DFT results

We ran DFT-PBEsol on indium bismuthide(112) surface (P4/mmm, no. 123) (remark: perhaps lowered by a distortion) and found that its surface energy is 0.38 J/m2. When hafnium tetrafluoride(102) surface (I4/mmm, no. 139) is calculated with r2SCAN+rVV10, the surface energy is 0.45 J/m2. We ran DFT (r2SCAN) on osmium disilicide(101) surface (Cmce, no. 64) and found that its surface energy is 1.74 J/m2. When the (100) surface of PbNb2O6 (C2/c) is calculated with DFT (r2SCAN), the surface energy is 0.53 J/m2. We ran DFT (r2SCAN) on RhTiSbO6(100) surface (P4_2nm, no. 102) and found that its surface energy is 1.43 J/m2. We ran DFT (r2SCAN) on the (011) surface of GaAlSiO4 (Pna21) and found that its surface energy is 0.81 J/m2. We ran DFT (r2SCAN) on the (001) surface of AgCu2PSe4 (I-42m) (remark: may be polar) and found that its surface energy is 0.64 J/m2. We ran r2SCAN+rVV10 on the (100) surface of TlLaTeSe (F-43m) and found that its surface energy is 0.41 J/m2.